Computed values

With CCSD(T)//ωB97X-D3(BJ), we obtain for the gas-phase dissociative ionization e⁻ + PMe2(NCO) → PMe(NCO) + CH3⁺ + 2 e⁻ (remark: not checked against measurements) a thermochemical threshold energy at 0 K of 12.85 eV. Calculations on the gas-phase dissociative ionization e⁻ + GeH2MeCl → GeHMeCl + H⁺ + 2 e⁻ with CCSD(T)//ωB97X-D3(BJ) (remark: not checked against measurements) yield a thermochemical threshold energy at 0 K of 17.17 eV. Calculations on the gas-phase dissociative ionization e⁻ + SiH3(dmae) → SiH2(dmae)⁺ + H + 2 e⁻ (dmae: 2-dimethylaminoethoxo) with CCSD(T)//ωB97X-D3(BJ) (remark: not checked against measurements) yield a thermochemical threshold energy at 0 K of 8.19 eV. With r2SCAN-D4//ωB97X-D3(BJ), we obtain for the gas-phase EI fragmentation pathway TiOF + e⁻ → TiO + F⁺ + 2e⁻ (remark: not checked against measurements; an electronic state is unsure) a thermochemical threshold energy at 0 K of 23.36 eV. Calculations on the gas-phase dissociative ionization e⁻ + InMe2(OMe) → InMe2⁺ + OCH3 + 2 e⁻ with r2SCAN-D4//ωB97X-D3(BJ) (remark: not checked against measurements) yield a thermochemical threshold energy at 0 K of 9.05 eV. Calculations on the fragmentation of an isolated W(C6H6)2 molecule into W(C6H6)⁻ and C6H6 upon electron attachment with r2SCAN-D4//ωB97X-D3(BJ) (remark: not checked against measurements; a ground state's spin is unsure) yield a thermochemical threshold energy at 0 K of 3.17 eV. Calculations on the gas-phase dissociative electron attachment e⁻ + MoCpCl(CO)3 → MoCpCl(CO)2⁻ + CO with ωB97M-V//ωB97X-D3(BJ) (remark: not checked against measurements) yield a thermochemical threshold energy at 0 K of -0.96 eV. With CCSD(T)//ωB97X-D3(BJ), we obtain for the gas-phase dissociative electron attachment e⁻ + SnH2(NHMe2) → SnH(NHMe2) + H⁻ (remark: not checked against measurements) a thermochemical threshold energy at 0 K of 2.07 eV.